Calculated properties

With r2SCAN, we obtain for titanium hafnium tantalum silicide (TiHf2TaSi4) [Pmmm, no. 47] (+1.5% uniaxial strain parallel to [100]) a longest Hf–X distance (X = first-shell neighbor) of 3.031 angstrom and an average strain perpendicular to the loading direction of -0.429 %. With PET-OMAD-S (machine-learned potential), we obtain for In2Li2Te3S [C2, no. 5] (remark: without LO-TO splitting) a highest Γ-point phonon frequency of 376 cm^-1. Calculations on palladium platinum bismuth oxide (PdPtBi2O8) [P2/m, no. 10] (+1% biaxial strain parallel to (100)) with PBEsol yield a V/N of 12.9 A^3/atom. Calculations on ordered ScP0.8Sb0.2 [R-3m, no. 166] (constrained to the Y5P4Sb lattice) with r2SCAN yield a N(E) within ~0.2 eV of EF of 0.193 states/eV per atom. Calculations on Zr4PtCu [I422] (+2% biaxial strain in the (100) plane) with MACE-MPA-0 (machine-learned potential) yield a total energy per atom referenced to zero strain of 5.288 meV/atom and a mean biaxial stress (tension positive) of 2.045 GPa. Calculations on Ag2Zn5Al intermetallic [I4/mmm, no. 139] (I4/mmm symmetry prior to optimization) with r2SCAN yield a lattice parameter along the a axis of 5.546 angstrom, a lattice constant c of 7.863 angstrom, a volumetric mass density of 7.823 g/cm3, a mean NN distance of 2.773 angstrom and a minimum distance from Ag to any other atom of 2.773 angstrom. With MACE-MPA-0 (machine-learned potential), we obtain for ordered IrAl0.5In0.5 [P-3m1, no. 164] a Hill-averaged shear modulus GH of 51.07 GPa, a Hill-averaged Young's modulus of 141.2 GPa, an elastic stiffness constant C11 of 319.1 GPa, an elastic stiffness constant C12 of 170.6 GPa, an elastic stiffness constant C13 of 139.7 GPa and an elastic stiffness constant C33 of 270.6 GPa. With mBJ, we obtain for LiLa2FeO6 [R-3] (+1.5% uniaxial strain along [0001], other dimensions held) (remark: not the ground state) a largest atomic spin magnetic moment of 2.415 Bohr magnetons. Calculations on HfPdMn intermetallic [I4mm, no. 107] with r2SCAN (remark: not the ground state) yield a magnetic moment of 1.18 Bohr magnetons per atom. With optB88-vdW, we obtain for In5SbTe9 [P31m, no. 157] (remark: doubtful: it includes the strain energy of another functional's geometry) an E_form of -0.21 eV atom⁻¹. Calculations on double perovskite TaLa2LiO6 with MACE-MPA-0 (machine-learned potential) yield a lowest zone-center optical phonon frequency (negative if imaginary) of 57.07 cm^-1. With r2SCAN, we obtain for Ti2NbCo3 intermetallic [Amm2, no. 38] a N(E) within ~0.2 eV of EF of 0.929 states/eV per atom, a spin polarization near the Fermi level of -26.54 % and a largest atomic spin magnetic moment of 1.609 Bohr magnetons.